Crystal  Symmetry  Case  Theory  Remark  Result
orthorhombic CrFe₃PtNi  Pmm2  under 2.5 GPa  PBEsol  doubtful  average DOS within approximately ±0.2 eV of the Fermi level 0.936 states/eV per atom; spin polarization near the Fermi level -16.33 %; largest single-site spin moment (m_max) 2.587 μB
tetragonal K₄Cd₄As₂BiSb  I4mm  lattice fixed to that of K₄Mg₄As₂BiSb  r2SCAN  -  average distance from each atom to its closest neighbor 3.081 Å; average Cd-site bond length (4 nearest neighbors) 2.904 Å
perovskite bismuth indate  Pna2₁  -1.6% [010] uniaxial strain  PBEsol  -  computed Eg (direct) 2.957 eV
tetragonal Y₆In₃O₂  I4/mmm  -  HSE06  -  elastic stiffness constant C33 102.9 GPa; elastic stiffness constant C44 27.46 GPa; Hill-averaged Poisson ratio 0.295; longitudinal acoustic velocity (polycrystalline average) 4.475 km/s; polycrystalline transverse sound velocity 2.412 km/s; Debye temperature derived from elastic moduli 275.6 K
C2H5N3O3  Cc  at 3 GPa  OFR2  -  computed band gap Eg 3.11 eV
V3TeSe5  Cm  -  PET-OMat-S (machine-learned potential)  doubtful: it includes the strain energy of another functional's geometry  enthalpy of formation -0.64 eV/atom
orthorhombic Fe₂WMoS₈  Imm2  -  r2SCAN+D3(BJ)  -  magnetic moment 0.32 μB/atom
V2Co3Ni  C2  -  TM  doubtful  enthalpy of formation -0.10 eV/atom
Ni2PtAl3  P3m1  -1% biaxial strain in the (10-10) plane  HSE06  -  computed band gap Eg 0.00 eV
tetragonal Pt₂CoAl₃  P4/mmm  -  PBEsol  -  ρ_calc 11.06 g/cm3; average distance from each atom to its closest neighbor 2.562 Å; lattice constant a 2.826 Å; lattice constant c 9.969 Å; average Pt-site bond length (14 nearest neighbors) 2.817 Å
tetragonal HfPdCu  I4mm  (110) biaxial strain, ε = -1%  r2SCAN  -  out-of-plane strain ε⊥ for the (110) orientation 0.598 %
Na2TlBr3  Immm  -  r2SCAN  -  cell volume per atom 30.3 Å³/atom
rhombohedral CdLa₂MnO₆  R3  57% unlike-species pairs, R3 ordering  HSE06  -  cell volume per atom 13.2 Å³/atom
orthorhombic Mo₂TiVO₈  Cmmm  -  PBEsol  not the ground state  magnetic moment 0.10 μB/atom
orthorhombic NiAg₄  Immm  -  HSE12  -  average DOS within approximately ±0.2 eV of the Fermi level 0.259 states/eV per atom
monoclinic Co₂PdNi₃  P2/m  -  LDA  -  magnetic moment 0.94 μB/atom